Calculations on LiBeVO4 (I-4) (gap: HSE06, wavelength: 589, thickness: 500) with r²SCAN+U with independent particles and HSE06's gap, at long wavelengths yield a long-wave refractive index by independent particles of 1.90 and a long-wave birefringence by independent particles of 0.045. Calculations on Y3BiO6 (R-3) with HSEsol yield an energy of formation of -3.06 eV per atom. With r2SCAN, we obtain for SiAsH (P3m1) a volume of 20.6 Å³ per atom. Calculations on C15b NdMgNi4 with r2SCAN (remark: 4f moments left out; the magnetic order is undecided) yield a net moment of 0.11 μB per atom. Calculations on KCa2Y2Mg2Co6Si6 (I4/mmm) with r²SCAN+rVV10 yield a volume of 18.7 Å³ per atom. Calculations on pentlandite Co9S8 with r²SCAN+rVV10 yield a density of 5.76 g/cm³, a cohesive energy of 4.54 eV/atom and a states at Fermi level of 0.313 per eV per atom. Experiment gives Co9S8 (Fm-3m) a density of 5.321 g/cm³ (pycnometry) and a cohesive energy of 4.23 eV per atom. With r2SCAN, we obtain for the (001) surface plane of La18OTe35 (Pm) (remark: on the OTe8 side of (001), N next to La, H to La and O) a barrier to splitting adsorbed NH3 in r2SCAN of 0.55 eV and a transition-state energy for splitting NH3 in r2SCAN of -0.56 eV. Calculations on the (110) surface plane of Heusler Ni2TiGa (slab: large) with r2SCAN yield an adsorption energy of O by r2SCAN of -1.98 eV.